DFT results

Crystal	Symmetry	System	Method	Remark	Result
Si–C bond cleavage in the low-k organosilicate cluster model Si(OSiH$_{3}$)(OH)$_{2}$–CH$_{3}$ by F⁻ with NH$_{4}$⁺ in aqueous solution	-	1 M pre-complexed etchant, +3 explicit H2O, associative route	ωB97M-V/C-PCM//B3LYP-D4	this method missed its lab check	Gibbs free energy of the reactant complex relative to the separated reactants at 25 °C 17.9 kJ/mol; relative Gibbs energy of TS1 (Si-F formation, 25 °C, separated reactants taken as zero) 51.2 kJ/mol; Gibbs free energy change for forming the intermediate adduct from the separated reactants at 25 °C 36.7 kJ/mol; ΔG(isolated reactants → transition state 2) for Si–C cleavage accompanied by H transfer at 25 °C 163.5 kJ/mol; Gibbs free energy of the product complex relative to the separated reactants at 25 °C -67.8 kJ/mol
the transition state of the gas-phase ligand exchange Ta((CH3)3CN)(N(CH3)2)3 + SiH2Cl2 → Ta((CH3)3CN)(N(CH3)2)2Cl + SiH2ClN(CH3)2	-	singlet path, step 1 of 2	ωB97X-D3(BJ)	-	modulus of the imaginary frequency ω‡ 61 cm-1; Σq_Hirshfeld (atoms of reactant 1) 0.10 e
substitutional Sn at the Si site 2.1 Å below the Sc-terminated ScSi(010) surface	-	in the c < a < b setting	rev-vdW-DF2	-	Sn height above the topmost atoms of the clean surface -2.14 Å; off-center displacement of Sn 0.07 Å; nearest-neighbor Sn–Si distance 2.70 Å; nearest-neighbor Sn–Sc distance 2.80 Å; Bader net atomic charge Q(Sn) -1.15 e; maximal displacement magnitude among host atoms 0.20 Å
isolated sodium atom adsorbed on the graphene basal plane	-	-	r²SCAN+rVV10 in VASP	this method missed its lab check on barriers	lowest hopping diffusion barrier 0.171 eV
bare β-Si3N4(0001)	-	surface N atom (bonded to 2 Si, and to Ga of the adsorbate; 0.2 Å below the adsorbate-free surface's top heavy atom) beside intact adsorbed GaEt3, coverage 0.67 per nm²	HSE06 ΔSCF on r²SCAN+rVV10 geometries	its lab check passed, but had no case like this; the surface is metastable, as it has a lower form; partly dissociated, with a bond stretched by over 18%; at best metastable, as a reacted form is lower	N 1s binding energy (referenced to the vacuum level of the adsorbate-free surface, calibrated to one measured line) 403.01 eV; N 1s binding energy shift relative to the substrate peak 0.35 eV
FeCl$_{2}$ bulk phase	C2/m	etch reaction FeCl2(s) + Hhfac(g) → FeCl(hfac)(g) + HCl(g)	RPBE//r²SCAN+rVV10	only r2SCAN+rVV10 has a lab check's verdict	energy of the overall reaction per atom removed 0.50 eV
the reaction Hf(NH2)Cp2Cl2* → Hf(HCl)Cp2(NH)Cl* on Hf/N-terminated HfN(100)	-	-	harmonic transition-state theory on r²SCAN+rVV10//rev-vdW-DF2	the same calculation in rev-vdW-DF2 missed its lab check on barriers; an adsorbate's ring lies on the surface, and has nearly left its metal; the path's real top is probably higher; only an estimate, as no saddle converged	log₁₀ of the forward rate constant k$_{f}$ (s⁻¹) at 200 °C -14.5; log₁₀ of the forward rate constant k$_{f}$ (s⁻¹) at 300 °C -9.7; log₁₀ of the forward rate constant k$_{f}$ (s⁻¹) at 400 °C -6.4; log10 k$_{r}$ (s⁻¹) for the reverse reaction at 300 °C 2.3
trimolybdenum silicide	Pm$\bar{3}$n	substitutional Y impurity at the Si site	r2SCAN meta-GGA	not checked against measurements	heat of solution of yttrium (references: bulk Y and bulk Si) 4.55 eV
a shorted capacitor of tetragonal (P4mm) PbTiO3 (001) between Cu(001) electrodes	-	16 cation planes thick, ending in TiO2 below and PbO above, fcc Cu strained to fit the film, abrupt single-domain model, polarized toward the top interface, reached by spontaneous reversal from the opposite polarity	r²SCAN+rVV10	not checked against measurements	mean out-of-plane polar shift between the cation and anion sublattices in the bulk 0.41 Å
Ge(100)-(2×1):Cl with Cl–Ge–Ge–Cl dimers	-	Hf atom (in C8H24HfN4; bonded to 4 N, and to Cl of the surface) of reacted Hf(NMe2)4 (turned into C8H24ClHfN4 (with Cl from the slab, on Ge)), adsorbed at an areal density of 0.78/nm²	r²SCAN on r²SCAN+rVV10 geometries	other products may be lower	Bader effective charge of hafnium in the ground state 2.33 e; Bader charge of Hf with the core hole (hole charge included) 2.31 e; extra electrons in the adsorbate's Bader volumes with the core hole relative to the ground state (overestimate of charge transfer) 0.23
restructured amorphous SiO$_{2}$ surface bearing free OH groups following uptake of 0.7 HF per nm²	-	surface area of 1.45 nm² per cell	r²SCAN+rVV10	a rebuilt layer, which a real surface needn't reach; one patch of a glass that a learned potential made	mean Bader charge of added H bonded to 1 O 0.65 e; mean H-O bond length for added H bonded to 1 O 0.964 Å
amorphous In-Ga-Zn-O (In:Ga:Zn = 1:3:6)	-	O atom (bonded to 1 Ga and 2 Zn at 1.80 to 1.99 Å), pristine, quenched model 7	LAK on r²SCAN geometries	such values missed their lab check; a learned potential made the glass	C_Q (e²qQ/h) of ¹⁷O 3.33 MHz
dissociation of CO from adsorbed Rh(acac)(CO)$_{2}$, leaving Rh(acac)(CO)* and CO*, on Rh(211) with 11.2 B per nm² precovered	-	1.78 nm² cell, acac: acetylacetonate	r²SCAN+rVV10//rev-vdW-DF2	the same calculation in rev-vdW-DF2 missed its lab check on clean surfaces' barriers; the surface itself rearranges; the slab's lower magnetic state isn't used; it binds differently on the clean surface	transition-state destabilisation relative to the clean surface, both energies referenced to the gas (positive = less stable) 0.95 eV
aqueous cleavage of the Si-N bond of Si(OSi(OH)3)(OH)2-NHSiH3 (a cluster model of nitride with silica on it) by water (helped by NH3)	-	explicit solvation by 3 further H2O, 1 mol dm⁻³ etchant, by an associative mechanism	LC-ωPBE-D3(BJ)/SMD//B3LYP-D4	this method missed its lab check; ωB97M-V's Si-N barriers are far below those from measured etch rates	largest free energy barrier at 25 °C measured from the reactants or any preceding minimum 55.6 kJ/mol; log10 of the Eyring rate constant per bond (s⁻¹) at 25 °C and 1 M etchant 3.1
wurtzite AlN	P63mc	B on Al's site next to Ca on Al's site, in its lowest form at each charge	HSE06 hybrid DFT	not checked against measurements	V$_{rel}$ (q = 0) 8.4 Å³; biaxial strain coefficient of the formation energy, (001) plane, tensile strain positive, charge state q = 0 -233 meV/%; lowest slope of formation energy vs. tensile strain among defect orientations, uniaxial stress along [100], charge 0 -126 meV/%; highest slope of formation energy vs. tensile strain among defect orientations, uniaxial stress along [100], charge 0 3 meV/%
β-gallium sesquioxide	-	substitutional Mo impurity at the Ga site, Ga site with O coordination number 6 and average bond distance 2.00 Å, supercell moment 0 μB for charge +3, 1 μB for charge +2, metastable atomic arrangement for charge +3	r2SCAN meta-GGA	such values missed their lab check	spectral width of the emission at T = 0 K (e⁻ capture, initial q = +3) 0.52 eV
the reaction Al(Me-amd)* → Al* + Me-amd* on Cu(111)	-	Me-amd: N,N'-dimethylacetamidinate	rev-vdW-DF2	DFT didn't follow the whole path	stretched Al-N bond length in the TS geometry (bond breaking) 3.47 Å; absolute value of the transition-state imaginary frequency, frozen slab 29 cm-1; net atomic Bader charges summed over the adsorbate in the transition state 0.26 e; ZPE correction to the forward barrier -0.02 eV
ruthenium substituting for Al at the Σ11 (113)[1$\bar{1}$0] symmetric tilt grain boundary in L1₂ Al$_{3}$Sc	-	GB solute coverage = 0.9 atoms nm⁻²	r²SCAN + Landauer transport	this method missed its lab check on pure metals' clean boundaries; the solute hardly binds there; the solute's site lies off the boundary plane; may not be converged	impurity-induced excess boundary resistance (resistance × area) -0.020 fΩ m²; AR 1.72 fΩ m²; 1 − T̄ (T̄ = mean electron transmission probability) 49.6 %; Landauer G/A 0.2881 ×10¹⁵ S/m²
silicon carbodiimide nitride	Aea2	substitutional Re impurity at the Si site, μ_Re = -0.14 eV and μ_Si = -2.98 eV, referenced to the elements	r²SCAN with HSE06 band edges	the host itself is unstable; the chemical potentials are unsure; an unsure finite-size correction; not checked against measurements	formation energy (charge +3, Fermi level at VBM) -0.08 eV; formation energy (charge -3, Fermi level at VBM) 15.99 eV; formation energy (charge -4, Fermi level at VBM) 22.30 eV
rhombohedral lanthanum aluminium oxide	-	substitutional Mn impurity at the Al site, most stable geometry for each charge state	DD-r²SCAN	rough, as the host's stress is far from linear; the supercell may bias an open shell's anisotropy; not checked against measurements	slope of defect formation energy vs. (001) biaxial tensile strain, charge state +1, Fermi level at VBM -22 meV/%; dE^f/dε under [100] uniaxial tension, charge state +1, E$_{F}$ = E$_{V}$ -5 meV/%
amorphous InZnO_x (In/Zn = 5/1)	-	O atom (bonded to 4 In; 3.19 Å from the defect) at an O vacancy with one H 3.7 Å away (charge -1; as H on metal; the missing O was bonded to 3 In; the metals nearest to the vacant site are In at 1.9 Å, In at 2.0 Å, In at 2.4 Å, In at 2.7 Å and Zn at 4.0 Å)	LAK on r²SCAN geometries	such values missed their lab check; a learned potential made the glass; the structure isn't a minimum in HSE06; it may ionize in a larger cell; metals trap two of the electrons, and in HSE06 such forms are almost never as stable as charge +1; the sign means little, as η is near 1	C_Q (e²qQ/h) of ¹⁷O -2.07 MHz
a-SiBCN containing 8 at.% H (Si$_{28}$B$_{24}$N$_{54}$C$_{8}$H$_{10}$ cell)	-	one NO molecule, guest stationary in the most stable position of one cell, its centre 3.01 Å from the nearest atom of the empty glass, nearest guest–host pair N–H at 2.44 Å	r²SCAN+rVV10	the glass is a bond-switching model; the search can miss sites where the gas takes an electron or reacts; for the intact gas, which may also react with the glass	net charge of the molecule from Bader analysis -0.03 e; guest-to-free-molecule spin moment ratio 0.95; molecular bond length 1.161 Å; maximum atomic displacement of the glass 0.03 Å; glass strain energy 0.01 eV
bilayer of GaSe-type In2SSe (S-In-In-Se from the bottom) on GaSe-type In2SSe (Se-In-In-S from the bottom) with its upper layer shifted 5/12 of the cell's long diagonal from AbbA AccA stacking	-	sites lettered from the bottom, anions in capitals, AbbA BaaB is at 1/3	r²SCAN+rVV10	not checked against measurements	ΔE w.r.t. AbbA BaaB stacking 12.64 meV per unit cell; distance from the top atomic plane of the lower layer to the bottom atomic plane of the upper layer 3.080 Å
amorphous In-Ga oxide (In:Ga = 1:5)	-	O atom (bonded to 3 Ga; 2.58 Å from the defect) at an O vacancy holding one H (charge -1; as H on metal; the missing O was bonded to 1 In and 2 Ga; nearest metals Ga at 1.3 Å, Ga at 1.8 Å, In at 2.4 Å, Ga at 3.1 Å and Ga at 3.6 Å)	HSE06 on r²SCAN geometries	such values missed their lab check; a learned potential made the glass; the structure isn't a minimum in HSE06; it may ionize in a larger cell; metals trap two of the electrons, and in HSE06 such forms are almost never as stable as charge +1	C_Q (e²qQ/h) of ¹⁷O 4.75 MHz